Q: What does r²SCAN give for LaCeO2S (P3m1)?
A: The Nv at 300 K is 2.1e+21 cm⁻³, the separation of the two highest valence bands in the VBM spin channel is 2.58 eV and the energy spacing ΔE between the α- and β-spin valence-band tops is 2.60 eV.

Task: estimate the r²SCAN result for Ca2MgZn16 intermetallic (#160).
Answer: width of the energy range where the principal components of Re ε differ in sign 0.00 eV and mean imaginary part of the interband dielectric function from 800 to 2500 nm 55